Computed values

a-SiO2 slab with 4.1 surface OH per nm², reaction [C8H17O3P]H* + Hf(NMe2)4 → [C8H17O3P]Hf(NMe2)3* + HNMe2 (Hf(NMe2)4 = tetrakis(dimethylamido)hafnium) at a full inhibitor layer of octylphosphonic acid (bound by OctPO3H2 + OH* → PC8H18O3* + H2O; 4.1 per nm²), 1.45 nm² periodic slab model | r2SCAN+rVV10 (remark: not checked against measurements; a product has no bond to the surface, and might desorb; one patch of a glass that a learned potential made; the slab has a lower form) | energy change of reaction from isolated reactants to adsorbed products: 0.90 eV